DFT results

PBEsol on HSE06 geometries predicts that a fluorine dopant on an oxygen site neighboring a scandium dopant on a hafnium site (F$_{O}$–Sc$_{Hf}$) in polar orthorhombic HfO$_{2}$ (Pca2$_{1}$) (charge +1, spin 1/2, on the O site with 3 Hf at a mean 2.10 Å, about C1 symmetry, nucleus: F with 1 Sc at 2.15 Å, 2 Hf at 2.24 to 2.26 Å and 1 O at 2.47 Å, part of the defect, 2.96 Å from the atom with the most spin) (remark: a lower, rearranged state exists; the electron may be partly the host's own; in a test radical the isotropic part was over 25% off the all-electron value) has an isotropic ¹⁹F hyperfine coupling a of -0.64 MHz and an axial ¹⁹F hyperfine coupling b (A∥ = a + 2b) of 1.51 MHz.
r2SCAN on HSE06 geometries predicts that a fluorine dopant on an oxygen site neighboring a magnesium dopant on a gallium site (F$_{O}$–Mg$_{Ga}$) in β-Ga$_{2}$O$_{3}$ (C2/m) (charge +1, spin 1/2, on the O site with 3 Ga at a mean 1.91 Å and the Ga site with 6 O at a mean 2.00 Å, about C1 symmetry, nucleus: F with 1 Ga at 1.90 Å and 1 Mg at 2.11 Å, part of the defect, 3.1 Å from the atom with the most spin) (remark: in a test radical the isotropic part was over 25% off the all-electron value) has an isotropic ¹⁹F hyperfine coupling a of -4.13 MHz and an axial ¹⁹F hyperfine coupling b (A∥ = a + 2b) of 0.98 MHz.
r2SCAN on HSE06 geometries gives an arsenic dopant on a nitrogen site neighboring a fluorine interstitial defect (As$_{N}$–F$_{i}$) in wurtzite GaN (charge 0, spin 1/2, about Cs symmetry, nucleus: F with 3 Ga at 2.04 to 2.15 Å and 1 As at 2.15 Å, part of the defect, 2.15 Å from the atom with the most spin) (remark: this charge is never the stable one; in a test radical the isotropic part was over 25% off the all-electron value) an isotropic ¹⁹F hyperfine coupling a of 525 MHz and an axial ¹⁹F hyperfine coupling b (A∥ = a + 2b) of 233 MHz.